DFT results

Within PBEsol, Ca4AsP11 [P1] (-1% biaxial strain in the (100) plane) is found to have a lowest optical phonon at the zone centre (negative if imaginary) of 58.33 cm⁻¹.
Within SevenNet-l3i5 (machine-learned potential), trigonal Co2AgAl [P3m1] (+1% uniaxial strain along [1-100]) is found to have a lowest optical phonon at the zone centre (negative if imaginary) of 58.08 cm⁻¹.
rhombohedral LiSiNO [R3m] was studied in PBEsol, where its lowest optical phonon at the zone centre (negative if imaginary) equals 230.2 cm⁻¹, its mean electronic relative permittivity equals 3.543, its long-wavelength refractive index (mean over directions) equals 1.882 and its birefringence (extraordinary less ordinary index) equals -0.175.
Ga2AlPSb2 [P3m1] (-1% biaxial strain in the (10-10) plane) was studied in PBEsol, where its lowest optical phonon at the zone centre (negative if imaginary) equals 40.57 cm⁻¹.
AuIn2 [I4/mcm] was studied in HSE06, where its lowest optical phonon at the zone centre (negative if imaginary) equals 38.03 cm⁻¹.
hexagonal LiTaO2 [P63/mmc] was studied in r²SCAN, where its lowest optical phonon at the zone centre (negative if imaginary) equals 54.54 cm⁻¹, its mean electronic relative permittivity equals 7.369, its long-wavelength refractive index (mean over directions) equals 2.715 and its birefringence (extraordinary less ordinary index) equals -1.156.
ZnY2O4 [Fd-3m] was studied in MACE-MPA-0 (machine-learned potential), where its lowest optical phonon at the zone centre (negative if imaginary) equals 58.67 cm⁻¹.
rhombohedral Y2CrN [R-3m] (+3% biaxial strain in the (0001) plane, other dimensions held) was studied in SevenNet-l3i5 (machine-learned potential), where its lowest optical phonon at the zone centre (negative if imaginary) equals 85.20 cm⁻¹.
Within SevenNet-0 (machine-learned potential), MgCu2SiS2Se2 [Fmm2] is found to have a lowest optical phonon at the zone centre (negative if imaginary) of 65.09 cm⁻¹.
tetragonal Cu2HgPbS4 [I-42m] (+2% biaxial strain in the (001) plane, other dimensions held) was studied in PBEsol, where its lowest optical phonon at the zone centre (negative if imaginary) equals 49.05 cm⁻¹.
cubic TiPtSi [F-43m] was studied in r²SCAN, where its lowest optical phonon at the zone centre (negative if imaginary) equals 256.7 cm⁻¹, its mean lattice thermal conductivity at 300 K equals 28.78 W/(m K) and its mean lattice thermal conductivity at 300 K with a single isotope of each element equals 30.16 W/(m K).
Within PET-MAD-S 1.6+D3(BJ) (machine-learned potential), ZrSnSSe3 [P3m1] (at 1 GPa) is found to have a lowest optical phonon at the zone centre (negative if imaginary) of 28.00 cm⁻¹.
Pb3MgSe2Te2 [R3m] (+2% biaxial strain in the (10-10) plane) was studied in PBEsol, where its lowest optical phonon at the zone centre (negative if imaginary) equals 35.20 cm⁻¹.
Within PBEsol, InAuAs2 [P2/m] is found to have a lowest optical phonon at the zone centre (negative if imaginary) of 67.25 cm⁻¹, an electron-phonon coupling constant λ of 0.706 and an electrons' mean free path at 300 K of 6.223 nm.
trigonal PbGe5 [P3m1] was studied in r²SCAN (remark: metallic, and in good metals electrons carry most of the heat; the lattice part leaves out scattering by electrons, so may be too high), where its lowest optical phonon at the zone centre (negative if imaginary) equals 36.89 cm⁻¹, its mean lattice thermal conductivity at 300 K equals 13.39 W/(m K), its lattice thermal conductivity across the c axis at 300 K equals 15.82 W/(m K) and its mean lattice thermal conductivity at 300 K with a single isotope of each element equals 14.25 W/(m K).
tetragonal BaZnGa2Al [I-4m2] was studied in PBEsol, where its lowest optical phonon at the zone centre (negative if imaginary) equals 73.67 cm⁻¹, its resistivity from phonons at 300 K (in the basal plane) equals 19.76 μΩ cm, its resistivity from phonons at 300 K (along c) equals 29.16 μΩ cm, its electron-phonon coupling constant λ equals 0.422 and its electrons' mean free path at 300 K equals 8.334 nm.